Computed values

| Compound | Space group | Functional | μ_0M_s [T] | Degree of spin polarisation at the Fermi energy [%] |
|---|---|---|---|---|
| FeRh8 | I4/mmm | DFT (r2SCAN) | 0.18 | 18 |
| FePt3Al | C2/c | DFT (r2SCAN) | 0.62 | -28 |